Simulation summary

| crystal | symmetry | case | method | remark | result |
|---|---|---|---|---|---|
| Al2Te2ClBr | Cm, no. 8 | - | PET-OMAD-S+D3(BJ) (machine-learned potential) | - | Voigt–Reuss–Hill shear modulus 10.41 GPa; VRH-averaged elastic modulus E 26.36 GPa; Voigt-Reuss-Hill Poisson ratio ν_VRH 0.266 |
| Na2InGaH4 | Amm2, no. 38 | +2.4% uniaxial deformation along [001], cell otherwise fixed | GGA-PBEsol | without LO-TO splitting | ω_max(Γ) 1608 cm^-1 |